At the r2SCAN+rVV10 level, Mg5Te4S (space group I-4m2) shows a shear modulus G of 14 GPa and a Young's modulus of 38 GPa.
At the r2SCAN level, the (011) surface of Ca6Au5 (space group Immm) shows a surface energy of 0.71 J/m².
At the derived from HSE06, and from the study of a defect (r2SCAN, against HSE06's band edges, with one trapped carrier's self-interaction removed) level, the point defect Ge<sub>As</sub> in KTlAl<sub>2</sub>As<sub>4</sub>S<sub>10</sub> (space group P1) shows an impurity acceptor level depth, measured from the closest band edge of 1.15 eV.
At the r2SCAN+rVV10 level, the (100) surface of K2Pt2V2OS7 (space group Pmn21) shows a surface energy of 0.21 J/m².
At the r2SCAN level, La8O10F3 (space group R-3m) shows a ρ<sub>calc</sub> of 6.42 g/cm^3, a decomposition energy ΔE<sub>d</sub> (compound minus competing phases) of 48 meV per atom, an atomisation energy per atom of 6.76 eV per atom and an electronic density of states at the Fermi level N(E<sub>F</sub>) of 0.19 per eV per atom.
According to r2SCAN, Sr4Sc13Hf6In5C8O4 (space group I4/mmm) has an average volume per atom of 18.5 Å³/atom.
At the r2SCAN level, SmAcO<sub>2</sub>I<sub>2</sub> (space group Pmma) shows a K<sub>0</sub> of 23 GPa.
According to r2SCAN, HfNb3C3 (space group Pm-3m) has an E<sub>f</sub> of -0.60 eV per atom.
According to r2SCAN, TaW<sub>3</sub>Ir<sub>4</sub> (space group Pmm2) has an E<sub>f</sub> of -0.36 eV per atom.
According to r2SCAN, BaSe<sub>3</sub> (space group P-42<sub>1</sub>m) has a ρ<sub>calc</sub> of 5.36 g/cm^3, a decomposition energy ΔE<sub>d</sub> (compound minus competing phases) of -20 meV per atom and an atomisation energy per atom of 3.65 eV per atom. When BaSe3 (P-421m) is measured, the density is 5.52 g/cm³ (BaS3 type, X-ray powder diffraction).
According to r2SCAN, the Na<sub>8</sub>GaAl<sub>4</sub>HSi<sub>6</sub>BO<sub>26</sub>F (1 1 1) surface (space group P1) (remark: may be polar) has a surface energy of 1.26 J/m².
At the r2SCAN+rVV10 level, NaLi2As (space group Fm-3m) shows a shallow-donor binding energy in the hydrogenic effective-mass approximation of 23.9 meV, a hydrogenic donor radius of 20.6 Å and a total (electronic + ionic) dielectric constant ε<sub>0</sub> for screening of a point charge of 14.4.
At the r2SCAN+rVV10 level, GeBr<sub>2</sub> (space group Pnma) shows an E<sub>f</sub> of -0.56 eV per atom.
At the r2SCAN level, the LuNi<sub>4</sub>Sn (2 1 1) surface (space group F-43m) (spin-restricted) shows a surface energy of 1.76 J/m².
At the r2SCAN+rVV10, against HSE06's band edges level, the point defect Li<sub>Zn</sub> in Zn<sub>4</sub>CrON<sub>4</sub> (space group I-4) shows an acceptor CTL w.r.t. VBM of 0.24 eV and a distance of the deepest charge transition level from the closer band edge of 0.24 eV.
At the r2SCAN+U level, HgVO<sub>3</sub> (space group Pnma) shows a decomposition energy ΔE<sub>d</sub> (compound minus competing phases) of 198 meV per atom.
According to r2SCAN, NaPt<sub>8</sub> (space group P3m1) has a net magnetization of 0.00 μ_B/atom.
According to r2SCAN, MnAs<sub>2</sub> (space group Pnnm) has an average volume per atom of 18.5 Å³/atom.
At the HSE06 level, trirutile NiSb<sub>2</sub>O<sub>6</sub> shows a net magnetization of 0.00 μ_B/atom.
At the r2SCAN+rVV10 level, the (111) surface of Ca2Ta2O7 (space group Fd-3m) shows a surface energy of 1.70 J/m².
According to r2SCAN, Ni<sub>5</sub>Cu<sub>10</sub>C<sub>2</sub> (space group P3m1) (remark: the magnetic order is undecided) has a largest atomic magnetic moment of 0.82 μ_B, a μ_0M_s of 0.19 T, an abs(P(E<sub>F</sub>)) of 38 % and an energy by which FM order is favored over the best competing order of 0.0 meV per magnetic atom.
According to r2SCAN+rVV10, HfTi<sub>2</sub>O<sub>6</sub> (space group C2/m) has a K<sub>0</sub> of 189 GPa.
According to r2SCAN+U, Fe7CrMo12O48 (space group P1) (remark: the magnetic order is undecided) has a net magnetization of 0.03 μ_B/atom.
According to r2SCAN, the NiPtSi<sub>2</sub> (0 0 1) surface (space group P2<sub>1</sub>/m) (spin-restricted) has a workfunction of 4.79 eV.